Compound	Symmetry	Case	Method	Result
HfZr₃O	Pm3̄m, cubic	-	PBEsol	mean density of states in a window of roughly ±0.2 eV centred on E_F 0.752 states/eV per atom; Hill-averaged shear modulus G_H 72.16 GPa; VRH-averaged elastic modulus E 184.8 GPa; elastic stiffness constant C11 218.2 GPa; elastic stiffness constant C12 101.6 GPa; elastic stiffness constant C44 83.22 GPa
Bi2TeS3	P1	-	PBEsol	compression modulus 21 GPa
BaLaAl₂O₆	Fm3̄m, cubic	-	r2SCAN	E_f -3.15 eV per atom
WRuIrCu	Pmmm	-	SevenNet-0 (machine-learned potential)	mean atomic volume 14.2 Å^3/atom
K₂ThBr₆	P3̄1m, trigonal	ε_[112̄0] = -2%, uniaxial	MS0	computed band gap 4.50 eV
CaZnVO4	Imma	-	r2SCAN	largest normal-mode wavenumber at the simulation cell's Brillouin-zone center 735.2 cm-1; largest single-site spin moment (m_max) 0.784 Bohr magnetons
Cu2InGaTe4	I-4	-	PBEsol	minimum optical phonon frequency ω_min at the Γ point (imaginary modes negative) 51.15 cm-1; isotropic average of the lattice thermal conductivity tensor at 300 K 8.770 W m⁻¹ K⁻¹; in-plane (⊥ c) lattice thermal conductivity at 300 K 8.926 W m⁻¹ K⁻¹; c-axis component of the lattice thermal conductivity tensor at 300 K 8.458 W m⁻¹ K⁻¹; direction-averaged lattice contribution to the thermal conductivity at 300 K with every element isotopically pure 8.915 W m⁻¹ K⁻¹
GeSi5N8	F-43m	+0.8% uniaxial strain along [111]	r²SCAN+D3(BJ)-ATM	mean atomic volume 8.5 Å^3/atom